| Compound | Symmetry | System | experiment | Method | Computed E_g [eV] |
|---|---|---|---|---|---|
| C₂N₄O₄Te₃ | C2/c, No. 15 | - | - | HSE06+D3(BJ) | 1.12 |
| La4SnSbTe2 | P2/m | - | - | DFT-LDA | 0.00 |
| ZrSe₃ (zirconium triselenide) | P2₁/m, No. 11 | ε_biax = +1% in the (001) plane | unstrained ZrSe3 (ZrSe3 type, P21/m): optical gap 1.25 eV | HSE03 | 1.01 |
| GaAlSb₂ | P6₃mc, No. 186 | - | - | TPSS | 0.00 |
| C₁₀H₁₄O₄Pt | P1̄, No. 2 | - | - | CAM-B3LYP | 6.62 |
| HgSnS | P2₁/m, No. 11 | - | - | HSE06 hybrid DFT | 0.00 |
| BI₃ (boron iodide) | P6₃/m, No. 176 | - | - | N12-SX | 3.69 |
| ScTi₂N₃ | P3̄m1, No. 164 | using the ScHf₂N₃ cell parameters | - | HSE03 | 0.00 |